| Crystal | Case | Functional | Remark | Harm. freq. [cm-1] | Morse estimate of the anharmonic vibrational wave number [cm-1] | Harmonic wavenumber after deuteration (H → D) [cm-1] |
|---|---|---|---|---|---|---|
| hydroxylated (101) face of α-cristobalite SiO$_{2}$ with 4.9 OH nm⁻² present as single silanols | band of the antisymmetric C-H stretch of CH2 bonded to C and N (one mode per cell) at the reacting site after the step O-H* + Hf(NEt2)4 → O-Hf(NEt2)3* + HNEt2, 1.6 nm² surface cell | r²SCAN+rVV10 | such values missed their lab check in r2SCAN+rVV10; the product may have lower forms | 3041 | 2910 | 2250 |